InGa2AlSb4 [Pm, #6] was studied in PBE+D3, where its volume equals 30.7 Å³ per atom.
Co2AlBi [P21, #4] (-0.5% uniaxial strain along [010]) was studied in PET-MAD-S 1.6 (machine-learned potential), where its volume equals 14.7 Å³ per atom.